Task: estimate the r2SCAN meta-GGA result for the (111) La2AuSi3 surface (space group Fmmm, No. 69).
Answer: work function Φ 3.58 eV

Task: estimate the r2SCAN+rVV10 result for the V_Ag (q = 0) defect in AgZnInTe3 (space group Cm, No. 8).
Answer: change in net magnetic moment per vacancy 0.00 μB

Task: estimate the r2SCAN meta-GGA result for pyrite-type silicon diarsenide.
Answer: net spin moment 0.00 μB/atom

Task: estimate the r2SCAN meta-GGA result for the (112) Ni5Si2 surface (space group P4/mmm, No. 123) (no spin).
Answer: surface energy 2.05 J m-2

Task: estimate the r2SCAN meta-GGA result for Ti2Zn2Al (space group P4/m, No. 83).
Answer: shear modulus G 59 GPa and E 151 GPa

Task: estimate the DFT-LDA result for ThRhSn (space group P-62m, No. 189).
Answer: shear modulus G 57 GPa and E 151 GPa

Q: What does r2SCAN meta-GGA give for SiTeS (space group C2/m)?
A: The V/N is 32.8 Å^3/atom.

Task: estimate the HSE06 hybrid DFT result for Zn2Ta2VO8 (space group C2/c, No. 15).
Answer: computed direct gap Eg^dir 2.14 eV and computed band gap including spin-orbit coupling 2.08 eV

Q: What does the study of doping limits (r2SCAN+rVV10, against HSE06's band edges) give for antimony(III) telluride (Sb2Te3) (space group R-3m, No. 166)?
A: The p-type pinning level E_pin − E_VBM is -0.54 eV and the n-type doping limit (E_CBM − EF) is 0.21 eV.

Task: estimate the r2SCAN+rVV10 result for Cu2CdS2 (space group P-3m1, No. 164).
Answer: formation energy per atom -0.38 eV per atom

Task: estimate the r2SCAN meta-GGA result for the (111) HfSnO4 surface (space group P2/c, No. 13).
Answer: surface energy 1.39 J m-2

Task: estimate the r2SCAN meta-GGA result for rhombohedral perovskite LaCuO3.
Answer: net spin moment 0.00 μB/atom

Task: estimate the B3LYP result for Cu7PdP8N16 (space group I-4, No. 82).
Answer: crystallographic density Dx 5.28 g cm⁻³ and formation energy with respect to competing phases 91 meV per atom

Task: estimate the r2SCAN+rVV10 result for UIrAl (space group P-62m, No. 189).
Answer: crystallographic density Dx 13.50 g cm⁻³, formation energy with respect to competing phases -53 meV per atom, cohesive energy (E_coh) 6.53 eV per atom and D(EF) 0.57 per eV per atom

Q: What does r2SCAN meta-GGA give for Cu2SiSe2S (space group Cmc21, No. 36)?
A: The V/N is 19.5 Å^3/atom.

Task: estimate the r2SCAN meta-GGA result for the (010) TlCu2TaS4 surface (space group Ama2, No. 40).
Answer: surface energy 0.12 J m-2

Task: estimate the r2SCANh result for In2MoO6 (space group P42/mnm, No. 136).
Answer: computed direct gap Eg^dir 2.18 eV and crystallographic density Dx 6.39 g cm⁻³

Q: What does r2SCAN meta-GGA give for RhPtBe2 (space group Fm-3m, No. 225)?
A: The V/N is 10.8 Å^3/atom.

Q: What does r2SCAN meta-GGA give for the (11-22) Zr2O surface (space group P312, No. 149) (remark: on (11−22), with the saddle 0.37 eV below the gas)?
A: The Ea(H2(g) dissociative adsorption, r2SCAN) is 0 eV.

Q: What does r2SCAN meta-GGA give for Fe3Co4Al (space group P4/mmm, No. 123)?
A: The V/N is 11.4 Å^3/atom.

Task: estimate the r2SCAN+D4 result for Bi4CdSe7 (space group P-3m1, No. 164) (no spin).
Answer: crystallographic density Dx 7.37 g cm⁻³

Task: estimate the r2SCAN+rVV10 result for Sr2CdP2 (space group Cmc21).
Answer: net spin moment 0.00 μB/atom

Q: What does r2SCAN+rVV10, against HSE06's band edges give for Cd on In's site in In2Se5 (space group C2/m)?
A: The depth of the defect's deepest level from the nearer band edge is 0.28 eV, the acceptor level above the VBM is 0.28 eV, the classical barrier for nonradiative carrier capture is 1.14 eV and the acceptor-related photoluminescence band maximum ħω_max is 1.02 eV.

Task: estimate the the study of adsorption in the RPA (on RPBE's orbitals and r2SCAN+rVV10's structures) result for the (110) Al2Te2Se surface (space group Imm2, No. 44) (sites: 1).
Answer: CO adsorption energy (RPA) -0.41 eV